According to HSE06, cubic LaLi<sub>5</sub> (No. 216) has a longitudinal wave velocity of the polycrystalline aggregate of 3.761 km/s, an aggregate shear-wave velocity V<sub>S</sub> of 2.045 km/s and an elastic-constant Debye temperature T<sub>D</sub> of 237.8 K.

At the MACE-MPA-0 (machine-learned potential) level, cubic MoO<sub>2</sub> (molybdenum dioxide) (No. 205) (on the lattice of RuO2) shows a longitudinal wave velocity of the polycrystalline aggregate of 8.686 km/s, an aggregate shear-wave velocity V<sub>S</sub> of 3.933 km/s and an elastic-constant Debye temperature T<sub>D</sub> of 612.2 K.

According to GFN1-xTB (tight binding), Pd (palladium) has a longitudinal wave velocity of the polycrystalline aggregate of 3.791 km/s, an aggregate shear-wave velocity V<sub>S</sub> of 0.857 km/s and an elastic-constant Debye temperature T<sub>D</sub> of 116.1 K. In experiments on it, the longitudinal speed of sound is 4540 m/s (fcc, 293 K), the transverse speed of sound is 2.005 km/s (cubic, 0 K) and the Debye temperature is 275 K (fcc, calorimetric, approximate).

At the MACE-MPA-0 (machine-learned potential) level, cubic AuCu<sub>4</sub>Y (No. 216) shows a longitudinal wave velocity of the polycrystalline aggregate of 4.135 km/s, an aggregate shear-wave velocity V<sub>S</sub> of 2.120 km/s and an elastic-constant Debye temperature T<sub>D</sub> of 285.1 K.